Calculated properties

compound, space group, functional, remark, energy of formation [eV per atom]
GeSn4S7Se3, P3m1, SOGGA, doubtful: it includes the strain energy of another functional's geometry, -0.37